bare RuAl(110), Cl atom (in ClSi; bonded to Si) of reacted SiH2Cl2 (split into ClSi (on Ru), 2 × H (on Ru) and Cl (on Al and Ru)), coverage 1.00 per nm² by PBEsol ΔSCF on r²SCAN+rVV10 geometries (remark: its lab check passed, but had no case like this; other products may be lower) => Cl 2p3/2 core-level binding energy relative to E<sub>F</sub> (calibrated against one experimental peak) 199.17 eV
pristine iridium (111) substrate, Cl atom (bonded to 3 Ir of the surface; one of 2 alike) of reacted PCl3 (split into ClP (on Ir) and 2 × Cl (on Ir)), coverage = 0.98/nm2 by RPBE ΔSCF on r²SCAN+rVV10 geometries (remark: its lab check passed, but had no case like this; other products may be lower) => Cl 2p3/2 core-level binding energy relative to E<sub>F</sub> (calibrated against one experimental peak) 198.71 eV
hydroxylated (-111) face of monoclinic-phase HfO<sub>2</sub> bearing 2.3 terminal and 2.3 bridging OH groups per square nanometer, Cl atom (bonded to Si, and to Hf of the surface; Cl-Si 2.14 Å, Cl-surface Hf 2.99 Å) of intact adsorbed SiCl4, coverage = 0.76/nm2 by PBEsol ΔSCF on r²SCAN+rVV10 geometries (remark: its lab check passed, but had no case like this; at best metastable, as a reacted form is lower) => Cl 2p3/2 XPS peak position on a binding-energy scale zeroed at the adsorbate-free surface's vacuum level and calibrated with one measured line 204.88 eV
amorphous SiO<sub>2</sub> with a surface Si-CH<sub>3</sub> density of 4.1 nm⁻², Cl atom (in Cl3Si; bonded to Si; one of 3 alike) of reacted SiCl4 (split into Cl3Si (on O) and Cl (on Si)), coverage = 0.69/nm2 by r²SCAN ΔSCF on r²SCAN+rVV10 geometries (remark: its lab check passed, but had no case like this; one small patch, and a learned potential made the glass; other products may be lower) => Cl 2p3/2 XPS peak position on a binding-energy scale zeroed at the adsorbate-free surface's vacuum level and calibrated with one measured line 205.36 eV
pristine β-Si<sub>3</sub>N<sub>4</sub>(0001), Cl atom (bonded to Si of the surface) of reacted SiMe3Cl (split into C3H8Si (on N and Si), H (on N) and Cl (on Si)), coverage = 0.67/nm2 by PBEsol ΔSCF on r²SCAN+rVV10 geometries (remark: its lab check passed, but had no case like this; the surface is metastable, as it has a lower form; other products may be lower) => Cl 2p3/2 XPS peak position on a binding-energy scale zeroed at the adsorbate-free surface's vacuum level and calibrated with one measured line 204.82 eV
bare Si(100) in the p(2×2) buckled-dimer reconstruction, Cl atom (in Cl4Ta; bonded to Ta; one of 3 alike) of reacted TaCl5 (split into Cl4Ta (on Si) and Cl (on Si)), coverage = 0.85/nm2 by r²SCAN ΔSCF on r²SCAN+rVV10 geometries (remark: its lab check passed, but had no case like this; other products may be lower; less sure, as electrons probably drifted into a level that the hole pulls down) => Cl 2p3/2 XPS peak position on a binding-energy scale zeroed at the adsorbate-free surface's vacuum level and calibrated with one measured line 204.14 eV
bare, unpassivated NiSi(010) (space group No. 62, Pnma setting, b shortest), Cl atom (bonded to B) of intact adsorbed BCl3, coverage = 0.89/nm2 by PBEsol ΔSCF on r²SCAN+rVV10 geometries (remark: its lab check passed, but had no case like this; the thin slab distorts; the surface is metastable, as it has a lower form; at best metastable, as a reacted form is lower) => Cl 2p3/2 core-level binding energy relative to E<sub>F</sub> (calibrated against one experimental peak) 199.28 eV
Ru(0001), with a quarter layer of O in hcp hollows (2×2), Cl atom (in Cl3OW; bonded to W) of reacted WOCl4 (split into Cl3OW (on O and Ru) and Cl (on Ru)), coverage 0.99 per nm² by PBEsol ΔSCF on r²SCAN+rVV10 geometries (remark: its lab check passed, but had no case like this; other products may be lower) => Cl 2p3/2 core-level binding energy relative to E<sub>F</sub> (calibrated against one experimental peak) 197.99 eV
a-InGaZnO<sub>4</sub> (6.9 OH/nm²), Cl atom (bonded to Hf; accepting an H bond from O; Cl-Hf 2.43 Å) of intact adsorbed HfCl4, coverage = 0.86/nm2 by r²SCAN ΔSCF on r²SCAN+rVV10 geometries (remark: its lab check passed, but had no case like this; one small patch, and a learned potential made the glass; the surface is metastable, as it has a lower form; a bond of the surface opens) => Cl 2p3/2 XPS peak position on a binding-energy scale zeroed at the adsorbate-free surface's vacuum level and calibrated with one measured line 202.42 eV
hydroxylated α-Al<sub>2</sub>O<sub>3</sub>(0001) slab carrying 15.3 bridging OH groups per square nanometer of surface, Cl atom (bonded to Ti; accepting an H bond from O; one of 4 alike) of intact adsorbed TiCl4, coverage = 0.73/nm2 by r²SCAN ΔSCF on r²SCAN+rVV10 geometries (remark: its lab check passed, but had no case like this) => Cl 2p3/2 XPS peak position on a binding-energy scale zeroed at the adsorbate-free surface's vacuum level and calibrated with one measured line 201.86 eV
pristine molybdenum (110) substrate, Cl atom (in Cl2Mo; bonded to Mo, and to 2 Mo of the surface) of the adsorbed product of the step MoCl3* → MoCl2* + Cl* (earlier: MoCl5 dissociates at its bond to Cl, then the fragment gives Cl to the face), coverage = 0.89/nm2 by PBEsol ΔSCF on r²SCAN+rVV10 geometries (remark: its lab check passed, but had no case like this; the product may have lower forms) => Cl 2p3/2 core-level binding energy relative to E<sub>F</sub> (calibrated against one experimental peak) 199.57 eV